{"compound": "bare wurtzite ZnO(10-10)", "system": "surface O atom (bonded to 3 Zn, and to Zr of the adsorbate; 0.1 Å above the adsorbate-free surface's top heavy atom; one of 2 alike) beside the adsorbed product of the step ZrCp(NMe2)3 → Zr(C5H5)(NMe2)2* + NMe2*, coverage 0.75 per nm²", "method": "r2SCAN+rVV10", "remark": "the product may have lower forms", "shortest bond length O-Zn [Å]": 1.99, "longest bond length O-Zn [Å]": 2.15, "bond length O-Zr (to the adsorbate) [Å]": 2.09}